* Pd4Ni2Sn2Ge [Pm]: r2SCAN average bond length from Ge to its 9 closest atoms 2.548 Å, average bond length from Sn to its 9 closest atoms 2.687 Å